We ran HSEsol on Ca36N11Te18F in C2 and found that its magnetization M is 0.0 μB/atom.
We ran DFT-r2SCAN on CaMoB<sub>4</sub> in Pbam, No. 55 and found that its K<sub>0</sub> is 186 GPa.
When CsGe4Nb16Te16 in P4/m is calculated with DFT-PBEsol, the crystallographic density D<sub>x</sub> is 6.27 g/cm³, the formation energy with respect to competing phases is -22 meV/atom and the Fermi-level density of states is 0.12 per eV per atom.
We ran r²SCAN+D4 on LiSiO(OH)<sub>3</sub> in Pc, No. 7 and found that its K<sub>0</sub> is 53 GPa.